clean CoSi2(111) surface with Si–Co–Si trilayer termination, surface Si atom (bonded to 3 Co and 2 Si, and to O of the adsorbate; 0.1 Å below the adsorbate-free surface's top heavy atom) beside intact adsorbed W(CO)6, surface concentration Γ = 0.91 nm⁻² by r²SCAN+rVV10 (remark: partly dissociated, with a bond stretched by over 18%; at best metastable, as a reacted form is lower) => minimum bond distance r_min(Si–Co) 2.30 Å, d_max(Si–Co) 2.32 Å, d_min(Si–Si) 2.58 Å, largest bond length d(Si–Si) 2.61 Å, d(Si–O_ads) 1.75 Å